First-principles data

According to r2SCAN+U+rVV10, a (110)-oriented surface of jacobsite (MnFe2O4) has a surface energy γ of 1.78 J/m².

According to DFT-r2SCAN, a (201)-oriented surface of monoclinic SrCu3Si2 [C2/m] (slab: large) has an oxygen adsorption energy calculated with the r²SCAN functional of -1.72 eV.